{"formula": "C24H28LiN8S4Sm", "sg": "I-4", "xc": "HSE06", "remark": "4f levels left out", "calculated energy gap [eV]": 3.34}
{"formula": "Cs₂CoFeS₄ (cesium cobalt iron sulfide)", "sg": "Fddd, no. 70", "xc": "r2SCAN+rVV10", "atomic volume [A^3/atom]": 28.3}
{"formula": "Ba3ZrS5", "sg": "I4/mcm", "xc": "r2SCAN+rVV10 shifted to the HSE06 gap", "long-wavelength index of refraction": 2.33, "ε∞": 5.43, "index of refraction at 589 nm": 2.49, "static electronic birefringence": 0.038, "Δn at 589 nm": 0.055, "E_onset (direct absorption, α = 1/μm) [eV]": 2.87}
{"formula": "Na₄NiTeO₆", "sg": "P1̄, no. 2", "xc": "r2SCAN+U shifted to the HSE06 gap", "E_onset (direct absorption, α = 1/μm) [eV]": 4.86, "calculated optical absorption onset relative to Eg [eV]": 1.00, "E_onset (direct absorption, α = 10/μm) [eV]": 5.40, "589 nm absorption coefficient due to k-conserving transitions [per μm]": 0.00, "photovoltaic efficiency limit of a 0.5 μm film from direct optical transitions [%]": 0.0}
{"formula": "Sr₂HfO₄ (strontium hafnium oxide)", "sg": "P4₂/ncm, no. 138", "xc": "HSE06", "calculated energy gap [eV]": 5.42}
{"formula": "CaMnP₂O₇", "sg": "P2₁/c, no. 14", "xc": "r2SCAN+U shifted to the HSE06 gap", "E_onset (direct absorption, α = 1/μm) [eV]": 6.49, "calculated optical absorption onset relative to Eg [eV]": 0.77, "E_onset (direct absorption, α = 10/μm) [eV]": 7.94, "589 nm absorption coefficient due to k-conserving transitions [per μm]": 0.00, "photovoltaic efficiency limit of a 0.5 μm film from direct optical transitions [%]": 0.0}
{"formula": "NbCoIrZn", "sg": "F-43m", "xc": "r2SCAN", "average QTAIM atomic volume of Nb [Å3]": 12.5, "average QTAIM atomic volume of Co [Å3]": 12.5, "average QTAIM atomic volume of Ir [Å3]": 20.5, "average QTAIM atomic volume of Zn [Å3]": 11.2}
{"formula": "CaLa6Y5", "sg": "C2/m", "xc": "r2SCAN", "average QTAIM atomic volume of Ca [Å3]": 18.7, "average QTAIM atomic volume of La [Å3]": 39.5, "average QTAIM atomic volume of Y [Å3]": 35.8}
{"formula": "intermetallic Ba₂Pt₂GaSn₃", "sg": "Cm, no. 8", "xc": "r2SCAN", "N(EF) with SOC [per eV per atom]": 0.38}
{"formula": "YMg8Zn4", "sg": "I4/mmm", "xc": "r2SCAN", "Y 4d PDOS at EF (states/eV/Y atom)": 0.99, "Zn 3d PDOS at EF (states/eV/Zn atom)": 0.005}
{"formula": "Pb₄SnPoS₄", "sg": "R3m, no. 160", "xc": "r2SCAN+rVV10", "electron effective mass for density of states calculations [m0]": 0.35, "effective conduction band density of states (300 K) [cm⁻³]": 5.1e+18, "energy separation between the two lowest conduction bands [eV]": 1.10, "hole effective mass mh* [m0]": 0.15, "mdh* [m0]": 0.34, "effective valence band density of states (300 K) [cm⁻³]": 5e+18}
{"formula": "Eu₂BiS₄ (europium bismuth sulfide)", "sg": "Pnma, no. 62", "xc": "r2SCAN", "mean net atomic charge of Eu from Bader analysis [e]": 1.69, "mean net atomic charge of Bi from Bader analysis [e]": 1.36, "mean net atomic charge of S from Bader analysis [e]": -1.19}